First-principles data

Within DFT-r2SCAN, Au1 Ir5 S8 (F-43m) is found to have a states at the Fermi level of 0.40 per eV per atom.
B2 Hf1 Ni2 (I4/mmm) was studied in DFT-r2SCAN, where its states at the Fermi level equals 0.50 per eV per atom.
Within DFT-r2SCAN, Nb4CS5 (C2/m) is found to have a states at the Fermi level of 0.20 per eV per atom.
Al2 Hf1 Sc9 (P4/mmm) was studied in DFT-r2SCAN, where its states at the Fermi level equals 0.92 per eV per atom.
Within DFT-r2SCAN, Cr1 Ir1 Mn1 Si1 (F-43m) is found to have a states at the Fermi level of 0.35 per eV per atom.
Within DFT-r2SCAN, Ni2 Zn1 (C2/m) is found to have a states at the Fermi level of 0.65 per eV per atom.
Within DFT-r2SCAN, Al1 B2 Mn5 Ta2 (P4/mbm) is found to have a states at the Fermi level of 0.37 per eV per atom.
Within DFT-r2SCAN, Fe2 Ge2 N1 Sr2 (C2/m) is found to have a states at the Fermi level of 0.26 per eV per atom.